Calculated properties

At the DFT-r2SCAN level, Co<sub>3</sub>Ge<sub>3</sub>Zr [#12] shows a volumetric mass density of 7.55 g/cm³, a ΔE vs. competing phases of 321 meV/atom, a cohesion energy of 4.54 eV per atom and a N(E<sub>F</sub>) of 0.52 per eV per atom.

At the DFT-r2SCAN level, BaP<sub>2</sub>Zr [#62] shows a volumetric mass density of 4.52 g/cm³ and a cohesion energy of 4.99 eV per atom.

According to DFT-r2SCAN, SmMn2Si2 [I4/mmm] has a volumetric mass density of 6.06 g/cm³, a ΔE vs. competing phases of -60 meV/atom and a N(E<sub>F</sub>) of 0.67 per eV per atom.

At the DFT-r2SCAN level, C<sub>5</sub>Zr<sub>8</sub> [#166] shows a volumetric mass density of 6.27 g/cm³, a cohesion energy of 7.26 eV per atom and a N(E<sub>F</sub>) of 0.299 per eV per atom.

According to r2SCAN+rVV10, NiS<sub>5</sub>TiY [#8] has a volumetric mass density of 3.81 g/cm³, a ΔE vs. competing phases of 101 meV/atom, a cohesion energy of 5.07 eV per atom and a N(E<sub>F</sub>) of 0.19 per eV per atom.

According to r2SCAN+rVV10, Bi<sub>2</sub>Ge<sub>2</sub>Hg [#12] has a volumetric mass density of 8.70 g/cm³, a ΔE vs. competing phases of 51 meV/atom, a cohesion energy of 2.74 eV per atom and a N(E<sub>F</sub>) of 0.10 per eV per atom.

At the DFT-r2SCAN level, In<sub>5</sub>Si<sub>2</sub> [#63] shows a volumetric mass density of 6.04 g/cm³, a cohesion energy of 3.01 eV per atom and a N(E<sub>F</sub>) of 0.34 per eV per atom.

According to DFT-r2SCAN, CuMoSi<sub>2</sub> [#12] has a volumetric mass density of 6.95 g/cm³, a ΔE vs. competing phases of 21 meV/atom, a cohesion energy of 5.05 eV per atom and a N(E<sub>F</sub>) of 0.14 per eV per atom.